Calculated properties

According to GGA-PBEsol, rock-salt HfC (Fm-3m) (-3% biaxial strain in the (001) plane) has an electronic DOS in a window of about ±0.2 eV centered on the Fermi energy of 0.145 states/eV per atom, an E_strain of 46.67 meV/atom and an average in-plane stress (tensile positive) of -21.86 GPa.
At the LAK level, cubic CaZrO3 shows an E_form of -3.46 eV atom⁻¹. In experiments on CaZrO3 (Pnma), the formation enthalpy is -1765.2 kJ/mol (298 K).
According to GGA-PBE, YMnSi (P4/nmm) has an electronic DOS in a window of about ±0.2 eV centered on the Fermi energy of 0.772 states/eV per atom, a spin polarization near the Fermi level of -41.11 % and a largest local spin magnetic moment μ_spin of 1.953 Bohr magnetons.
At the LDA level, MgZnSe2 (Pmc21) shows a hole effective mass (harmonic mean over directions) of 0.378 mₑ, a Hill shear modulus of 19.01 GPa, a Young's modulus (Voigt–Reuss–Hill average) of 51.53 GPa, a Poisson's ratio (Voigt–Reuss–Hill average) of 0.355 and a speed of sound (longitudinal, polycrystalline) of 4.451 km/s.
At the MACE-MPA-0 (machine-learned potential) level, Li2NbPO6 (R3) shows a lowest optical-branch frequency at the BZ center (negative for an imaginary mode) of 140.8 cm-1.
At the GGA-PBE level, Ag (I4/mmm) shows an electronic DOS in a window of about ±0.4 eV centered on the Fermi energy of 0.282 states/eV per atom.
At the GGA-PBEsol level, SrIn2Ag (P4/mmm) (-1.5% uniaxial strain along [100]) shows a c of 7.944 angstrom, a ρ of 7.206 g/cm³, an average nearest-neighbor distance of 3.075 angstrom, a shortest Sr–X distance (X in the first shell) of 3.433 angstrom, a longest center-to-vertex distance in the Sr coordination polyhedron of 3.972 angstrom and a mean strain normal to the load axis of 0.417 %.
According to MS2, WTiO4 (Pmn21) has an electronic DOS in a window of about ±0.4 eV centered on the Fermi energy of 0.381 states/eV per atom.